Simulation summary

Formula & Space group & System & Theory & Remark & Shortest H-Ta distance [Å] & Shortest H-Ti distance [Å] & Shortest H-N distance [Å] & Distance of H from the nearest ideal N site [Å] \\
\hline
TiTaN2 & I41/amd & interstitial H, most stable site, H next to 2 Ta and 2 Ti and 4 N & r2SCAN meta-GGA & the real crystal is probably full of vacancies, unlike this ideal one & 1.80 & 1.80 & 1.99 & 1.83 \\